| Formula | System | Theory | Pd–N distance to the 4 nearest N neighbors [Å] | Longitudinal force constant Φ_L(Pd–N) for the 4 N atoms nearest to Pd [eV/Å²] |
|---|---|---|---|---|
| α-gallium(III) nitride | palladium substitutional on gallium, neutral, 3 unpaired electrons | PBEsol | 2.08 | 6.4 |